First-principles data

Formula, Space group, Functional, mn* parallel to the (001) plane [mₑ], Electron effective mass along c [mₑ]
SO2F2, No. 92, r2SCAN+rVV10, 0.71, 0.73